{"formula": "ilmenite CdSnO3 (0001)", "case": "10.0 Å thick film", "xc": "PBE+D3", "ionisation energy [eV]": 6.55}
{"formula": "CuTeBr", "sg": "Fddd", "case": "sheet, 2 layers", "xc": "rSCAN", "ionisation energy [eV]": 5.36}
{"formula": "InS", "sg": "P-6m2", "case": "sheet, 2 layers", "xc": "LDA", "ionisation energy [eV]": 6.29}
{"formula": "calcium zinc arsenide (CaZn2As2)", "sg": "P-3m1", "case": "(11-20) surface, 8.4 Å thick film", "xc": "GGA-PBE", "ionisation energy [eV]": 4.18}
{"formula": "PbS", "case": "(110) film, about 8 Å thick, with Ge for the outermost Pb", "xc": "HSE", "ionisation energy [eV]": 5.81}
{"formula": "CdSnMoO6", "sg": "P312", "case": "(11-20) surface, 5.3 Å film", "xc": "revTPSS", "ionisation energy [eV]": 7.51}
{"formula": "aluminum arsenide (AlAs)", "case": "(110) surface, 8.0 Å thick film", "lab value": "AlAs (F-43m): ionisation energy 6 eV", "xc": "MS2", "ionisation energy [eV]": 5.68}
{"formula": "GeTiO4 (100)", "sg": "Cmmm", "case": "9.6 Å thick film", "xc": "GGA-PBEsol", "ionisation energy [eV]": 7.49}
{"formula": "B2CS", "case": "isolated sheet", "xc": "PBE0@PBE", "remark": "doubtful", "ionisation energy [eV]": 5.76}
{"formula": "Al2PSb", "sg": "P3m1", "case": "(11-20) surface, 6.1 Å film", "xc": "WC", "ionisation energy [eV]": 4.96}
{"formula": "lanthanum gallium oxide (LaGaO3)", "case": "(100)-oriented film, around 8 angstroms thick, outermost oxygen swapped out for sulfur", "xc": "GGA-PBEsol", "ionisation energy [eV]": 6.49}
{"formula": "ordered Mg0.5Zn0.5S0.75Se0.25 (11-20)", "sg": "P3m1", "case": "3.9 Å thick film", "xc": "r²SCAN", "ionisation energy [eV]": 6.49}
{"formula": "BeZnSTe (11-20)", "sg": "R3m", "case": "3.9 Å thick film", "xc": "PBE+D3(BJ)", "ionisation energy [eV]": 5.87}
{"formula": "lanthanum yttrium oxide (LaYO3)", "sg": "C2/m", "case": "(001) surface, 17.2 Å thick film", "xc": "LDA", "ionisation energy [eV]": 5.32}
{"formula": "AsI3", "sg": "P-31m", "case": "sheet, 1 layer", "xc": "LDA", "ionisation energy [eV]": 6.37}
{"formula": "ordered H2Mg0.5Cd0.5O2", "sg": "C2/m", "case": "isolated sheet, 1-layer-thick film", "xc": "PBEsol+D3(BJ)", "ionisation energy [eV]": 4.16}